Task: estimate the DFT-HSE06 result for the Al_Si–V_C complex in 4H-silicon carbide (4H polytype, charge 0, spin 1/2, on the hexagonal site of C and the quasi-cubic site of Si, about Cs symmetry, nucleus: Si with 4 C at 1.88 to 1.89 Å, 6.27 Å from the atom with the most spin, mean of 2 alike).
Answer: ∫(ρ↑ − ρ↓) dV over the atom's Voronoi cell 0.010 electrons, site-projected net spin of s character (PAW sphere) 0.002 electrons, p-projected spin magnetization within the atom's PAW sphere 0.003 electrons and Nd↑ − Nd↓ in the atom's PAW sphere 0.002 electrons

Task: estimate the r2SCAN on HSE06 geometries result for a V_P center in gallium phosphide (charge +2, spin 1/2, about C3v symmetry, nucleus: Ga with 4 P at 2.35 to 2.39 Å, 3.66 Å from the atom with the most spin, mean of 3 alike) (remark: this charge is never the stable one).
Answer: ∫(ρ↑ − ρ↓) dV over the atom's Voronoi cell 0.005 electrons

Q: What does DFT-HSE06 give for the Al_Si–B_Si complex in silicon (charge -1, spin 1/2, about C3v symmetry, nucleus: Si with 3 Si at 2.34 to 2.37 Å and 1 Al at 2.46 Å, 3.99 Å from the atom with the most spin, mean of 3 alike) (remark: probably depends on the cell's size)?
A: The ∫(ρ↑ − ρ↓) dV over the atom's Voronoi cell is 0.017 electrons, the p-projected spin magnetization within the atom's PAW sphere is 0.007 electrons and the Nd↑ − Nd↓ in the atom's PAW sphere is 0.001 electrons.

Q: What does PBEsol on HSE06 geometries give for N on Al's site in wurtzite AlN (P63mc) (charge +3, spin 1/2, about Cs symmetry, nucleus: Al with 4 N at 1.88 to 1.91 Å, 4.77 Å from the atom with the most spin, mean of 2 alike)?
A: The ∫(ρ↑ − ρ↓) dV over the atom's Voronoi cell is 0.001 electrons.

Q: What does r2SCAN on HSE06 geometries give for C on O's site next to a vacancy of O in HfO2 (Pca21) (charge -1, spin 1/2, on the O site with 3 Hf at a mean 2.10 Å and the O site with 4 Hf at a mean 2.18 Å, about C1 symmetry, nucleus: Hf with 6 O at 2.09 to 2.29 Å and 1 C at 2.13 Å, 6.33 Å from the atom with the most spin) (remark: this charge is never the stable one; the electron may be partly the host's own)?
A: The ∫(ρ↑ − ρ↓) dV over the atom's Voronoi cell is 0.021 electrons.

Q: What does DD-PBE0 on HSE06 geometries give for the P_Ge–V_Si complex in zinc-blende SiGe (an ordered alloy, charge -2, spin 1/2, about Cs symmetry, nucleus: Si with 4 Ge at 2.40 to 2.44 Å, 4.44 Å from the atom with the most spin, mean of 2 alike)?
A: The ∫(ρ↑ − ρ↓) dV over the atom's Voronoi cell is 0.012 electrons.

Task: estimate the PBEsol on HSE06 geometries result for the W_In–V_Ga complex in monoclinic IGZO (P2/m) (Ga and Zn ordered in rows, charge +2, spin 1, on the In site with 6 O at a mean 2.19 Å, about C1 symmetry, nucleus: W with 7 O at 1.79 to 2.44 Å, part of the defect, 4.5 Å from the atom with the most spin).
Answer: ∫(ρ↑ − ρ↓) dV over the atom's Voronoi cell -0.001 electrons

Task: estimate the DFT-HSE06 result for P on N's site in beta-Si3N4 (P63/m) (charge -1, spin 1/2, on the N site with 3 Si at a mean 1.74 Å, about C1 symmetry, nucleus: P with 3 Si at 2.08 to 2.18 Å, part of the defect, 2.18 Å from the atom with the most spin) (remark: this charge is never the stable one).
Answer: ∫(ρ↑ − ρ↓) dV over the atom's Voronoi cell 0.005 electrons, site-projected net spin of s character (PAW sphere) 0.001 electrons and p-projected spin magnetization within the atom's PAW sphere 0.002 electrons

Task: estimate the DFT-HSE06 result for a F_i center in α-quartz silica (charge 0, spin 1/2, about C1 symmetry, nucleus: Si with 4 O at 1.59 to 1.62 Å, 3.63 Å from the atom with the most spin).
Answer: ∫(ρ↑ − ρ↓) dV over the atom's Voronoi cell 0.006 electrons, site-projected net spin of s character (PAW sphere) 0.001 electrons, p-projected spin magnetization within the atom's PAW sphere 0.002 electrons and Nd↑ − Nd↓ in the atom's PAW sphere 0.002 electrons

Q: What does PBEsol on HSE06 geometries give for a N_O center in rutile tin dioxide (P42/mnm) (charge +1, spin 1, about Cs symmetry, nucleus: Sn with 6 O at 2.05 to 2.10 Å, 4.83 Å from the atom with the most spin) (remark: this charge is never the stable one)?
A: The ∫(ρ↑ − ρ↓) dV over the atom's Voronoi cell is 0.000 electrons.

Task: estimate the r2SCAN on HSE06 geometries result for a V_Si center in tetragonal hafnium silicate (I41/amd) (charge 0, spin 1, about C1 symmetry, nucleus: Hf with 8 O at 1.97 to 2.36 Å, 4.19 Å from the atom with the most spin) (remark: a lower, rearranged state exists; the state is in doubt).
Answer: ∫(ρ↑ − ρ↓) dV over the atom's Voronoi cell 0.004 electrons

Task: estimate the DFT-HSE06 result for the Si_Al–H_i complex in α-alumina (charge -1, spin 1/2, about C3 symmetry, nucleus: Si with 1 H at 1.41 Å and 3 O at 1.80 Å, part of the defect and with the most spin).
Answer: ∫(ρ↑ − ρ↓) dV over the atom's Voronoi cell 0.554 electrons, site-projected net spin of s character (PAW sphere) 0.225 electrons, p-projected spin magnetization within the atom's PAW sphere 0.150 electrons and Nd↑ − Nd↓ in the atom's PAW sphere 0.009 electrons